Task: estimate the SevenNet-l3i5 (machine-learned potential) result for the (10-10) surface of Hf6GaBi2 (space group P-62m) (6.6 Å film).
Answer: surface energy per unit area 0.83 J/m²

Q: What does HSE give for LiF2H (space group R-3m)?
A: The mean atomic volume is 8.5 Å³/atom.

Q: What does optB88-vdW give for the point defect Hf_{Sc} in Mg7Sc (space group Fm-3m) (1 out of 8)?
A: The electronic DOS in a window of about ±0.4 eV centered on the Fermi energy is 0.710 states/eV per atom.

Q: What does WC give for the neutral point defect H_{i} in CaPdIn (space group P31m) (27-atom simulation cell, with respect to the elemental phases) (remark: doubtful: it includes the strain energy of another functional's geometry)?
A: The defect formation enthalpy ΔH_f is -0.39 eV.

Task: estimate the HSE result for the neutral point defect H_{i} in CaPb4S5 (space group I4/m) (40-atom simulation cell, with respect to the elemental phases) (remark: doubtful: it includes the strain energy of another functional's geometry).
Answer: defect formation enthalpy ΔH_f 1.54 eV

Q: What does r²SCAN give for Ag3Te2 (space group P-421m)?
A: The mean atomic volume is 26.2 Å³/atom.

Task: estimate the v2-sregTM result for the (110) surface of Pt4Cu (space group I4/m) (12.9 Å film).
Answer: electronic DOS in a window of about ±0.2 eV centered on the Fermi energy 1.309 states/eV per atom

Q: What does HISS give for a sheet of FeWO4Cl (space group P4/nmm) (layer number N = 1) (remark: not the ground state; doubtful)?
A: The directional harmonic mean hole mass ⟨1/m_h*⟩⁻¹ is 4.390 m_e.

Task: estimate the HSE12s result for the (11-20) surface of Co2AgCu (space group R3m) (5.2 Å film).
Answer: calculated band gap 0.00 eV

Q: What does WC give for CoNi4Cu5 (space group C2/m) (remark: doubtful: it includes the strain energy of another functional's geometry)?
A: The formation energy per atom is 0.07 eV per atom.

Q: What does rVV10 give for the neutral point defect Vac_{Te} (site 3 of 3) in Hf2TiSe3Te3 (space group P3m1) (36-atom supercell)?
A: The electronic DOS in a window of about ±0.4 eV centered on the Fermi energy is 0.454 states/eV per atom.

Task: estimate the HSE result for Sc2Mn2CSi2 (space group I4/mmm).
Answer: magnetization M 1.15 Bohr magnetons per atom